Computed values

| compound | space group | method | result |
|---|---|---|---|
| cubic AlCo<sub>2</sub>Ta | Fm-3m, No. 225 | optB88-vdW | volume 13 Å³ per atom |
| tetragonal InB<sub>3</sub>N<sub>4</sub> | P-4m2, No. 115 | PET-OMat-S (machine-learned potential) | elastic constant C44 171.6 GPa; Poisson's ratio (Hill average) 0.225; longitudinal speed of sound in a polycrystal 9.838 km/s; transverse speed of sound in a polycrystal 5.859 km/s; elastic Debye temperature 971.0 K |